Computed values

r2SCAN+rVV10 run on SrFeGe (P4/nmm) finished: main component Vzz of the EFG tensor at Sr = 1.84 ×10²¹ V/m², Sr-site field-gradient asymmetry parameter = 0.02, magnitude of the Sr quadrupole coupling constant = 13.6 MHz, highest Sr NQR frequency = 2.26 MHz, main component Vzz of the EFG tensor at Fe = -0.55 ×10²¹ V/m², Fe-site field-gradient asymmetry parameter = 0.11